When a surface N atom (bonded to 3 Al, and to Al of the adsorbate; 1.7 Å below the adsorbate-free surface's top heavy atom) beside the adsorbed product of the step N-H* + AlMe2(OiPr) → N-AlMe(OiPr)* + CH4 on AlN(10-10), with one NH2 on each top Al and one H on each top N (coverage 1.08 per nm²) is calculated with r2SCAN+rVV10 (remark: the product may have lower forms), the min. N-Al bond distance is 1.88 Å, the max. N-Al bond distance is 1.90 Å and the N–Al bond length to the adsorbate is 1.92 Å.